Simulation summary

According to Boltzmann equation in PET-MAD, on a structure that the potential relaxed and DFT didn't, with Mg's mass set to 112.4, MgGeAs2 in I-42d (temperature: 300, mass of: Mg, mass: 112.4) has a direction-averaged lattice thermal conductivity κ_lat at 300 K from the phonon BTE with a machine learning potential and one element's atomic mass altered of 10.43 W/m-K, a lattice thermal conductivity along the most conductive direction at 300 K from the Boltzmann transport equation (machine-learned potential, atomic mass of one element changed) of 10.57 W/m-K, a Boltzmann-transport lattice thermal conductivity κl along the poorest-conducting direction at 300 K from a machine-learned force field after mass substitution on one element of 10.14 W/m-K, a κ_lat anisotropy (max/min) at 300 K from the phonon BTE using an ML potential, with mass substitution on one element of 1.04, a directionally averaged lattice thermal conductivity of the isotopically pure crystal at 300 K from the Boltzmann transport equation using a machine-learned interatomic potential, with a modified mass for one element of 10.83 W/m-K and a MLIP-BTE average phonon linewidth normalized by frequency at 300 K with mass substitution on one element of 0.80 %.